## SrGa2Se4 in Cccm
the RPA on a reaction (on r2SCAN's orbitals) results
energy to give off solid Se by the RPA: 1.16 eV per Se atom

## thallium gallium selenide (TlGaSe2) in No. 140
the RPA on a reaction (on r2SCAN's orbitals) results
energy to give off solid Se by the RPA: 1.38 eV per Se atom

## Ga2Ag2Se3S in No. 5
the RPA on a reaction (on r2SCAN's orbitals) results
energy to give off solid Se by the RPA: 0.77 eV per Se atom